* ordered K1.25Li0.75O in P-43m: DSH calculated band gap 5.04 eV
* Sc2GeO4 in R-3m: HISS+SOC calculated band gap 0.00 eV